We ran LDA on MgGa2GeN4 (I-4) (remark: doubtful: it includes the strain energy of another functional's geometry) and found that its formation energy per atom is -0.75 eV/atom.

We ran GGA-PBEsol on VTa4NbC6 (P3m1) and found that its formation energy per atom is -0.63 eV/atom.